According to r2SCAN+rVV10, Cs$_6$GaBi$_3$ [P2$_1$/m] has an average Cs Bader charge of 0.65 e, an average Ga Bader charge of 0.08 e and an average Bi Bader charge of -1.33 e.

According to r2SCAN+SOC, RbKSe5 [Cm] has a spin splitting of the valence band of 0.00 meV and a spin splitting Δ$_{CB}$ of 13 meV.

According to r2SCAN+U, CaNi$_2$O$_4$ [P2/c] has a bulk modulus B$_0$ of 139 GPa.

According to HSE06, TbErO2(O2) [Cm] (remark: 4f levels left out) has a calculated bandgap energy of 5.72 eV.

At the r2SCAN+rVV10 level, C$_{14}$H$_{14}$BrNO$_5$ [P2$_1$] shows an E$_f$ of -0.22 eV atom⁻¹.

According to r2SCAN, LiSn$_3$Sb(PO$_4$)$_6$ [R3] has a volume per atom of 13.1 Å³ per atom.

At the r2SCAN level, Sr$_3$Ca$_2$Ag$_4$ [C2/m] shows an Ag 4d orbital occupancy per atom of 9.9 and a DOS-weighted average of E − E$_F$ over occupied Ag 4d states of -5.04 eV.

According to r2SCAN, Sr2Au4ZnSi3 [P-4m2] (remark: metallic, and in good metals electrons carry most of the heat) has a bulk-to-shear modulus ratio of 2.58, a longitudinal wave velocity of 3.90 km/s, a shear sound velocity of 1.97 km/s, a mean acoustic wave velocity of 2.21 km/s, a θ$_D$ of 242 K and a minimum lattice thermal conductivity of 0.59 W/(m K).

At the r2SCAN level, BaAg$_2$MgV$_2$O$_8$ [P$\bar{3}$] shows a bulk modulus B$_0$ of 92 GPa.

At the r2SCAN level, CoAlSi [F$\bar{4}$3m] shows an absorptive part ε$_2$ of the interband dielectric function averaged from 800 to 2500 nm of 20.

At the r2SCAN level, Pt3Cu2Ag [P-3m1] shows a DOS(E$_F$) of 0.39 per eV per atom.

According to r2SCAN shifted to the HSE06 gap, Fr$_3$La(PO$_4$)$_2$ [P$\bar{3}$m1] has a static refractive index n(0) of 1.72, a high-frequency dielectric constant of 2.95, a n at 589 nm of 1.74, a birefringence in the long-wavelength limit of 0.026, a Δn at 589 nm of 0.028 and an Abbe no. of 56.

According to r2SCAN, LuB$_{12}$H$_{12}$ [C2/c] has a volume per atom of 10.0 Å³ per atom.

According to r2SCAN+rVV10, CaHfBi [P4/nmm] has an interband ε$_2$ at 0.5 eV of 0.31, an interband ε$_2$ at 0.75 eV of 3.9, an interband ε$_2$ at 1 eV of 9.9, an interband ε$_2$ at 1.25 eV of 14, an interband ε$_2$ at 1.5 eV of 19 and an interband ε$_2$ at 2 eV of 13.

At the r2SCAN level, Pd$_7$SnSb$_2$ [I4/mmm] shows an average Bader volume per Pd atom of 17.9 Å³, an average Bader volume per Sn atom of 15.8 Å³ and an average Bader volume per Sb atom of 19.3 Å³.

According to r2SCAN, Sr$_2$Pd$_4$GaSn$_3$ [P$\bar{4}$m2] has a DOS at the Fermi level (SOC included) of 0.51 per eV per atom.

According to r2SCAN, YPdZn$_2$ [Cmcm] has an electric field gradient (EFG) V$_{zz}$ at zinc nuclei of -2.36 ×10²¹ V/m², a Zn-site field-gradient asymmetry parameter of 0.82, a Zn NQCC (absolute value) of 6.96 MHz and a highest Zn NQR frequency of 1.90 MHz.

According to r2SCAN, InIrS [Pmn21] has an a-axis electron effective mass of 0.46 m0, an electron effective mass along c of 1.1 m0 and an electron effective mass along b of 2.0 m0.

At the r2SCAN level, RuSe2 [Pa-3] shows an electric field gradient (EFG) V$_{zz}$ at ruthenium nuclei of -5.68 ×10²¹ V/m², a Ru-site field-gradient asymmetry parameter of 0.00, a Ru NQCC (absolute value) of 63.2 MHz, a highest Ru NQR frequency of 19.0 MHz, an electric field gradient (EFG) V$_{zz}$ at selenium nuclei of 29.1 ×10²¹ V/m² and a Se-site field-gradient asymmetry parameter of 0.00.

At the r2SCAN+rVV10 level, Ag$_2$Te$_3$ [R$\bar{3}$m] shows an average Ag Bader charge of 0.13 e and an average Te Bader charge of -0.09 e.

According to r2SCAN, Li$_{16}$Nb$_2$ON$_8$ [R$\bar{3}$] has a bulk modulus B$_0$ of 87 GPa.

According to r2SCAN, La$_2$GaN$_3$ [C2/c] has an elastic modulus c$_{44}$ of 75.8 GPa, an elastic modulus c$_{55}$ of 82.0 GPa, an elastic modulus c$_{66}$ of 37.3 GPa, an elastic modulus c$_{15}$ of -18.5 GPa, an elastic modulus c$_{25}$ of -8.2 GPa and an elastic modulus c$_{35}$ of 1.3 GPa.

According to r2SCAN+rVV10, CsSb2Se4 [P-1] has a selenium 4p band centre (filled states only, valence band top at zero) of -2.41 eV.

According to r2SCAN, IrCuGa$_4$ [I4$_1$/amd] has an average Ir Bader charge of -1.37 e, an average Cu Bader charge of -0.51 e and an average Ga Bader charge of 0.47 e.

At the r2SCAN level, novgorodovaite (Ca$_2$(C$_2$O$_4$)Cl$_2$·2H$_2$O) shows an elastic modulus c$_{44}$ of 19.0 GPa, an elastic modulus c$_{55}$ of 17.6 GPa, an elastic modulus c$_{66}$ of 37.1 GPa, an elastic modulus c$_{15}$ of 9.1 GPa, an elastic modulus c$_{25}$ of 3.5 GPa and an elastic modulus c$_{35}$ of -0.8 GPa.

At the r2SCAN level, BaMg$_5$Ge$_2$ [Immm] shows an E$_f$ of -0.35 eV atom⁻¹.

According to r2SCAN, CuCrZrS$_4$ [Imma] has a spacing between the uppermost valence band and the next one of like spin of 0.00 eV.

At the r2SCAN+rVV10 level, CsCuBr3 [C2221] shows a modulus of rigidity of 11.7 GPa, a modulus of elasticity in tension of 28.9 GPa, a Poisson's ratio σ of 0.23, a ρ$_{calc}$ of 4.86 g cm⁻³, a bulk modulus B of 17.9 GPa and a Ranganathan–Ostoja-Starzewski anisotropy index of 0.11.

At the r2SCAN+rVV10 level, Ge(SO$_4$)$_2$ (germanium(IV) sulfate) [C2/m] shows a bulk modulus B$_0$ of 26 GPa.

According to HSE06, WS$_8$Cl$_6$ [P$\bar{1}$] has a calculated bandgap energy of 1.15 eV.

According to r2SCAN, YNi2Ga5 [Immm] has a bulk modulus B$_0$ of 108 GPa.

At the r2SCAN level, DyZn12 [I4/mmm] shows a volume per atom of 15.1 Å³ per atom.